DFT results

- V<sub>2</sub>Fe<sub>3</sub>S<sub>4</sub> (No. 8): r2SCAN meta-GGA (remark: doubtful: it includes the strain energy of another functional's geometry) formation energy -0.54 eV per atom
- MgPdAuZn<sub>5</sub> (No. 12): HSE06 hybrid DFT formation energy -0.31 eV per atom